Task: estimate the r2SCAN result for Al1 Na1 O2 (No. 33).
Answer: formation energy -2.8 eV/atom
In experiments on Al1 Na1 O2 (Pna21), the formation enthalpy is -1133 kJ/mol (298 K).

Q: What does r2SCAN+rVV10 give for O11 Pb9 Ti1 (No. 75)?
A: The formation energy is -1.5 eV/atom.